Computed values

PET-OMat-S (machine-learned potential) predicts that Ni substituting for Mo in A15 Mo3Pt (Pm-3n) (1 in 24) has a substitutional energy of 0.52 eV.
GGA-PBEsol gives an Al atom occupying a Zn lattice site in ordered SrMg0.8Zn0.2 (P4/mmm) (1 in 4) a substitutional energy of 0.00 eV.
r²SCAN gives a Ru atom occupying a Co lattice site in C15 NbCo2 (1 in 16) a substitutional energy of -0.09 eV.
r²SCAN gives a Zn atom occupying a Ga lattice site in GaSiTe4 (I-4) (1 in 8) a substitutional energy of 0.50 eV.
rMS-RPBEl predicts that a Zn atom occupying a Ni lattice site in Na2NiH4 (I4/mmm) (1 in 9) (remark: doubtful: it includes the strain energy of another functional's geometry) has a substitutional energy of 0.61 eV.
LDA gives Pt substituting for Fe (14-fold site) in Fe4Al3B2 (P4/mmm) (1 in 16) (remark: doubtful: it includes the strain energy of another functional's geometry) a substitutional energy of 0.19 eV.
GGA-PBEsol gives a W atom occupying a Mo lattice site (next to 6 Al and 8 Mo) in Mo4Al3 (I4/mmm) (1 in 20) a substitutional energy of 0.24 eV.
SevenNet-l3i5 (machine-learned potential) gives V substituting for Zr in ZrPdAg (P4/nmm) (1 in 8) a substitutional energy of 1.25 eV.
PET-OMat-S (machine-learned potential) gives Si substituting for Al (site 2 of 2) in Zr8Al4CN3 (P-3m1) (1 in 12) a substitutional energy of -0.23 eV.
LDA predicts that an I atom occupying a Se lattice site (next to 1 Cd and 3 Zn) in ordered Cd0.6Zn0.4S0.4Se0.6 (Cm) (1 in 9) (remark: doubtful: it includes the strain energy of another functional's geometry) has a substitutional energy of 1.05 eV.
r²SCAN predicts that a Pb atom occupying an In lattice site (site 2 of 2) in In4GaAlN6 (R3) (1 in 8) has a substitutional energy of 2.01 eV.
GGA-PBEsol predicts that a Pb atom occupying a Ge lattice site in ScAlGe (I4/mmm) (1 in 10) has a substitutional energy of 1.35 eV.
r2SCAN+D3(BJ) gives a Cd atom occupying an Ag lattice site in AgS2 (Fmmm) (1 in 10) a substitutional energy of -0.29 eV.
r²SCAN predicts that Ru substituting for Ir (site 1 of 2) in NbWIr3Co3 (Amm2) (1 in 12) has a substitutional energy of 0.55 eV.
GGA-PBEsol predicts that a Ge atom occupying a Ga lattice site in TiCoPdGa (I-4m2) (1 in 8) has a substitutional energy of 0.27 eV.
optB86b-vdW gives a Cu atom occupying a Pd lattice site in SrPdGe3 (I4mm) (1 in 5) (remark: doubtful: it includes the strain energy of another functional's geometry) a substitutional energy of 1.04 eV.
vdW-DF2 predicts that an As atom occupying a Co lattice site in CoSn2 (I4/mcm) (1 in 8) (remark: doubtful: it includes the strain energy of another functional's geometry) has a substitutional energy of 1.04 eV.
PET-OMat-S (machine-learned potential) gives a Sn atom occupying a Ta lattice site (site 1 of 2) in TiTaC (R3m) (1 in 8) a substitutional energy of 2.42 eV.
optB88-vdW gives a Se atom occupying a Sb lattice site (next to 4 Ga) in ordered Ga0.6Al0.4P0.6Sb0.4 (R3m) (1 in 8) (remark: doubtful: it includes the strain energy of another functional's geometry) a substitutional energy of -0.42 eV.
r²SCAN predicts that a Se atom occupying a Te lattice site in In3SbTe2 (P-3m1) (1 in 8) has a substitutional energy of -0.19 eV.
HSE06 predicts that a Mn atom occupying a Rh lattice site in ScRh2CoB (P4/mmm) (1 in 12) (remark: doubtful: it includes the strain energy of another functional's geometry) has a substitutional energy of 1.59 eV.
r2SCAN+SOC gives a Cd atom occupying a Sn lattice site in NiCuSn4 (P4/mmm) (1 in 16) (remark: doubtful: it includes the strain energy of another functional's geometry) a substitutional energy of -0.33 eV.
GGA-PBEsol predicts that Se substituting for Te in CuZn2GaTe4 (I-42m) (1 in 20) has a substitutional energy of -0.38 eV.
rVV10 gives a Sb atom occupying a Bi lattice site (site 2 of 2) in GeBi4Te7 (P-3m1) (1 in 12) a substitutional energy of 0.26 eV.
GGA-PBEsol predicts that a Cd atom occupying an Al lattice site (3-fold site) in YAl3C3 (P6_3/mmc) (1 in 24) has a substitutional energy of 3.90 eV.
r2SCAN+rVV10 gives Co substituting for W in CaWO4 (C2/c) (1 in 4) a substitutional energy of 8.94 eV.
PET-OMAD-S (machine-learned potential) predicts that a Sn atom occupying an Al lattice site (site 1 of 2) in Sc9Al3O2 (P-3m1) (1 in 6) has a substitutional energy of -0.68 eV.
HSE06 gives a Cl atom occupying a S lattice site (next to 4 Cd) in ordered Mg0.2Cd0.8S0.4Se0.6 (Cm) (1 in 6) (remark: doubtful) a substitutional energy of 0.84 eV.
r²SCAN gives a Zr atom occupying a Ti lattice site (site 2 of 2) in Al4Ti3C6 (R-3m) (1 in 12) a substitutional energy of -0.11 eV.
PET-OMat-S (machine-learned potential) predicts that a Zr atom occupying a Ca lattice site in cubic antiperovskite Ca3GeO (1 in 21) has a substitutional energy of 1.75 eV.
HSE06 gives Bi substituting for Si in Nb5Si3 (P63/mcm) (1 in 12) (remark: doubtful: it includes the strain energy of another functional's geometry) a substitutional energy of 2.79 eV.
HSE06 gives Al substituting for As in Sc4AsTe3 (Cmmm) (1 in 4) a substitutional energy of 2.73 eV.